With MACE-MPA-0 (machine-learned potential), we obtain for ZrAgAl intermetallic [P6̄m2] (+1.5% uniaxial strain along [0001]) a lowest zone-centre optic mode frequency (negative when imaginary) of 91.85 1/cm.